Calculated properties

With DFT-r2SCAN, we obtain for Ti$_2$CO (space group I4$_1$/amd, tetragonal) a density of 5.13 g/cm³, an energy above competing phases of 26 meV/atom and a states at Fermi level of 0.38 per eV per atom.
Calculations on Ag2Mo2O7 (space group P-1) with r2SCAN+rVV10 yield a density of 6.08 g/cm³, an energy above competing phases of -8 meV/atom and a cohesive energy of 5.10 eV/atom.
Calculations on CaGeN (space group P$\bar{3}$m1, trigonal) with DFT-r2SCAN yield a density of 3.83 g/cm³, an energy above competing phases of 56 meV/atom, a cohesive energy of 4.34 eV/atom and a states at Fermi level of 0.02 per eV per atom.
Calculations on HfTe$_5$ (space group Cmcm, orthorhombic) with DFT-r2SCAN yield a density of 6.39 g/cm³, an energy above competing phases of -22 meV/atom, a cohesive energy of 3.48 eV/atom and a states at Fermi level of 0.03 per eV per atom. In the lab, HfTe5 (Cmcm) shows a density of 6.806 g/cm³ (298 K, pycnometry).
With DFT-r2SCAN, we obtain for La3CSb (space group P63/mmc) a density of 6.63 g/cm³, an energy above competing phases of -3 meV/atom, a cohesive energy of 5.16 eV/atom and a states at Fermi level of 0.72 per eV per atom.
Calculations on Gd2HgO4 (space group P-3m1) with DFT-r2SCAN yield a density of 8.31 g/cm³, an energy above competing phases of -38 meV/atom and a cohesive energy of 5.65 eV/atom.
Calculations on MgZn4Se5 (space group Cmc21) with DFT-r2SCAN yield a density of 4.82 g/cm³, an energy above competing phases of 10 meV/atom and a cohesive energy of 2.99 eV/atom.
With DFT-r2SCAN, we obtain for Ba2CaWO6 (space group I4/m) a density of 6.66 g/cm³, an energy above competing phases of -69 meV/atom and a cohesive energy of 6.19 eV/atom.
With DFT-r2SCAN, we obtain for Cu$_2$GeTe$_3$ (space group Imm2, orthorhombic) a density of 6.01 g/cm³, an energy above competing phases of 12 meV/atom, a cohesive energy of 3.20 eV/atom and a states at Fermi level of 0.16 per eV per atom. As measured, Cu2GeTe3 (tetragonal ZnS-type) has a density of 6.168 g/cm³ (X-ray).
Calculations on CuFeAu$_2$O$_4$ (space group P2/m, monoclinic) with r2SCAN+U yield a density of 9.88 g/cm³, an energy above competing phases of 24 meV/atom and a states at Fermi level of 0.35 per eV per atom.
Calculations on Pb$_3$Sb$_8$ (space group R$\bar{3}$m, rhombohedral) with r2SCAN+rVV10 yield a density of 7.67 g/cm³, an energy above competing phases of 3 meV/atom, a cohesive energy of 2.90 eV/atom and a states at Fermi level of 0.12 per eV per atom.
Calculations on Pb$_7$GeO$_{16}$ (space group Immm, orthorhombic) with HSEsol yield a density of 9.52 g/cm³ and an energy above competing phases of 40 meV/atom.
With DFT-r2SCAN, we obtain for Sc$_3$MgAg$_4$ (space group I4/mmm, tetragonal) (spin polarisation off) a density of 6.30 g/cm³, a cohesive energy of 3.41 eV/atom and a states at Fermi level of 0.687 per eV per atom.
With r2SCAN+rVV10, we obtain for α-Zr(SO$_4$)$_2$ a density of 3.69 g/cm³, an energy above competing phases of -129 meV/atom and a cohesive energy of 5.27 eV/atom. Experimentally, Zr(SO4)2 (Pnma) has a density of 3.68 g/cm³ (α, single crystal, X-ray density, X-ray diffraction).
With DFT-r2SCAN, we obtain for La$_3$Ga$_5$SnO$_{14}$ (space group P3, trigonal) a density of 6.00 g/cm³, an energy above competing phases of -3 meV/atom and a cohesive energy of 5.65 eV/atom.
With DFT-r2SCAN, we obtain for Sb$_3$O$_3$Se (space group R$\bar{3}$, rhombohedral) a density of 5.86 g/cm³, an energy above competing phases of 184 meV/atom, a cohesive energy of 3.56 eV/atom and a states at Fermi level of 0.21 per eV per atom.
Calculations on NaP$_5$ (space group Pnma, orthorhombic) with DFT-r2SCAN yield a density of 2.33 g/cm³, an energy above competing phases of 10 meV/atom and a cohesive energy of 3.25 eV/atom.
Calculations on ZnV$_2$O$_4$ (space group I4$_1$/a, tetragonal) with r2SCAN+U yield a density of 5.16 g/cm³ and an energy above competing phases of -47 meV/atom. Experiment gives ZnV2O4 (spinel, Fd-3m) a density of 5.16 g/cm³ (X-ray density).
With DFT-r2SCAN, we obtain for Mg$_3$Mn$_5$O$_4$(BO$_3$)$_4$ (space group P1, triclinic) a density of 3.90 g/cm³, an energy above competing phases of -3 meV/atom and a cohesive energy of 5.77 eV/atom.
With r2SCAN+rVV10, we obtain for fluorite CaF$_2$ a density of 3.26 g/cm³, an energy above competing phases of -1358 meV/atom and a cohesive energy of 5.62 eV/atom. In experiments on it, the density is 3.19 g/cm³ (298 K, Eu-activated) and the cohesive energy is 1548 kJ/mol, or 5.348 eV per atom (enthalpy of atomization).
Calculations on CsScW$_2$O$_8$ (space group P$\bar{3}$m1, trigonal) with r2SCAN+rVV10 yield a density of 4.81 g/cm³, an energy above competing phases of 43 meV/atom and a cohesive energy of 6.42 eV/atom.
Calculations on Na$_8$Au$_3$ (space group R$\bar{3}$m, rhombohedral) with r2SCAN+rVV10 yield a density of 5.12 g/cm³, an energy above competing phases of 53 meV/atom, a cohesive energy of 2.00 eV/atom and a states at Fermi level of 0.30 per eV per atom.
With DFT-r2SCAN, we obtain for hexagonal Laves phase MgIr$_2$ a density of 14.03 g/cm³, an energy above competing phases of 19 meV/atom, a cohesive energy of 5.62 eV/atom and a states at Fermi level of 0.73 per eV per atom.
With DFT-HSE06, we obtain for Sr$_4$Zr$_3$TiO$_{12}$ (space group P$\bar{1}$, triclinic) a density of 5.39 g/cm³ and an energy above competing phases of 14 meV/atom.